- O_1 on Pd(100): RPBE (remark: the same calculation in r2SCAN+rVV10 missed its lab check on barriers; the slab's magnetism may be an artefact) ΔE$_{hop}$, easy direction 0.126 eV
- Zr monomer on bare AlN(10$\bar{1}$0): HSE06//r2SCAN+rVV10 (remark: the same calculation in r2SCAN+rVV10 missed its lab check on barriers; assumes that the spin changes freely along the path) ΔE$_{hop}$, easy direction 0.891 eV, ΔE$_{hop}$, second easiest direction 2.819 eV
- Na monomer on bare RuAl(110): r2SCAN+rVV10 (remark: this method missed its lab check on barriers; the program warned about an electronic state; the slab's magnetism may be an artefact) ΔE$_{hop}$, easy direction 0.072 eV, ΔE$_{hop}$, second easiest direction 0.130 eV
- single chromium adatom on the bare NiSi(010) surface indexed in the Pnma setting with b as the smallest lattice parameter: r2SCAN+rVV10 (remark: this method missed its lab check on barriers; the adatom is metastable, as it's lower once it enters or rearranges the surface; the thin slab distorts; the surface is metastable, as it has a lower form) ΔE$_{hop}$, easy direction 0.882 eV, ΔE$_{hop}$, second easiest direction 1.442 eV
- Mg_1 on Al(110): RPBE (remark: the same calculation in r2SCAN+rVV10 missed its lab check on barriers) ΔE$_{hop}$, easy direction 0.300 eV, ΔE$_{hop}$, second easiest direction 0.613 eV, exchange-mechanism migration barrier of the adatom at the surface 0.260 eV
- a single Pt adatom on Pt(111) under 3% of biaxial tension: r2SCAN+rVV10 (remark: not checked against measurements; the slab's magnetism may be an artefact) ΔE$_{hop}$, easy direction 0.492 eV
- Al_1 on Cu(110): DFT (PBEsol) (remark: the same calculation in r2SCAN+rVV10 missed its lab check on barriers) ΔE$_{hop}$, easy direction 0.232 eV, ΔE$_{hop}$, second easiest direction 1.142 eV, exchange-mechanism migration barrier of the adatom at the surface 0.233 eV
- a single Ir adatom on one layer of pseudomorphic Cu on Ir(111): r2SCAN+rVV10 (remark: not checked against measurements; it's partly embedded in the top layer; the added element's arrangement is assumed) ΔE$_{hop}$, easy direction 0.667 eV
- a single Cr adatom on monolayer MoSe2: r2SCAN+rVV10 (remark: this method missed its lab check on barriers) ΔE$_{hop}$, easy direction 0.222 eV
- a single Cl adatom on Ag(110): RPBE (remark: the same calculation in r2SCAN+rVV10 missed its lab check on barriers) ΔE$_{hop}$, easy direction 0.142 eV, ΔE$_{hop}$, second easiest direction 0.142 eV
- Ni_1 on Rh(110): RPBE (remark: the same calculation in r2SCAN+rVV10 missed its lab check on barriers) ΔE$_{hop}$, easy direction 0.452 eV, ΔE$_{hop}$, second easiest direction 1.141 eV, exchange-mechanism migration barrier of the adatom at the surface 0.815 eV
- F_1 on Au(111): DFT (PBEsol) (remark: the same calculation in r2SCAN+rVV10 missed its lab check on barriers) ΔE$_{hop}$, easy direction 0.078 eV
- isolated Ti adatom on W(110) under 1.5% biaxial tensile strain: RPBE (remark: not checked against measurements) ΔE$_{hop}$, easy direction 0.485 eV
- B_1 on Re(0001): DFT (PBEsol) (remark: the same calculation in r2SCAN+rVV10 missed its lab check on barriers) ΔE$_{hop}$, easy direction 0.480 eV
- isolated Ga atom adsorbed on the basal plane of single-layer 1T-PtSe$_{2}$: r2SCAN+rVV10 (remark: this method missed its lab check on barriers; may depend on the cell and k-mesh) ΔE$_{hop}$, easy direction 0.234 eV
- a single Re adatom on bare MgO(100): rev-vdW-DF2 (remark: the same calculation in r2SCAN+rVV10 missed its lab check on barriers; assumes that the spin changes freely along the path) ΔE$_{hop}$, easy direction 0.548 eV
- one Sn adatom on a diamond(111) surface whose top C atoms each carry one H: rev-vdW-DF2 (remark: the same calculation in r2SCAN+rVV10 missed its lab check on barriers; the search for paths was incomplete; a saddle lies slightly off the traced path) ΔE$_{hop}$, easy direction 0.005 eV
- isolated Mn adatom on Ti(0001) under 3% biaxial tensile strain: DFT (PBEsol) (remark: not checked against measurements; a lower route may have been missed; functionals disagree on its spin) ΔE$_{hop}$, easy direction 0.281 eV
- a single Pt adatom on Si(111), with one H on each top Si atom: DFT (PBEsol) (remark: the same calculation in r2SCAN+rVV10 missed its lab check on barriers; it lies within the top layers, so is no ordinary adatom; the saddle lies beneath the surface) ΔE$_{hop}$, easy direction 0.283 eV
- isolated H adatom on clean wurtzite ZnO(10$\bar{1}$0): r2SCAN+rVV10 (remark: this method missed its lab check on barriers; may depend on the cell and k-mesh) ΔE$_{hop}$, easy direction 1.060 eV, ΔE$_{hop}$, second easiest direction 1.746 eV
- a single Na adatom on bare Ge(100), with buckled dimers (p(2×2)): DFT (PBEsol) (remark: the same calculation in r2SCAN+rVV10 missed its lab check on barriers; it lies within the top layers, so is no ordinary adatom) ΔE$_{hop}$, easy direction 0.091 eV, ΔE$_{hop}$, second easiest direction 0.280 eV
- Y monomer on bare TiN(100): rev-vdW-DF2 (remark: the same calculation in r2SCAN+rVV10 missed its lab check on barriers; the program warned about an electronic state) ΔE$_{hop}$, easy direction 0.084 eV
- Re monomer on bare GaN(10$\bar{1}$0): DFT (PBEsol) (remark: the same calculation in r2SCAN+rVV10 missed its lab check on barriers; the adatom is metastable, as it's lower once it enters or rearranges the surface; assumes that the spin changes freely along the path) ΔE$_{hop}$, easy direction 1.214 eV, ΔE$_{hop}$, second easiest direction 2.780 eV
- single Mo adatom on 1.5%-biaxially-tensile-strained monolayer WS$_{2}$: HSE06//r2SCAN+rVV10 (remark: the same calculation in r2SCAN+rVV10 missed its lab check on barriers; the adatom is metastable, as it's lower once it enters or rearranges the surface; functionals disagree on its spin) ΔE$_{hop}$, easy direction 0.037 eV
- Pd monomer on bare NiAl(110): r2SCAN+rVV10 (remark: this method missed its lab check on barriers) ΔE$_{hop}$, easy direction 0.373 eV
- a single V adatom on θ-TaN(0001), with a full layer of NH in the places of the next N: RPBE (remark: the same calculation in r2SCAN+rVV10 missed its lab check on barriers; an idealized termination) ΔE$_{hop}$, easy direction 1.524 eV
- single gold adatom on nickel (111) subjected to 1.5% in-plane biaxial compression: RPBE (remark: not checked against measurements) ΔE$_{hop}$, easy direction 0.069 eV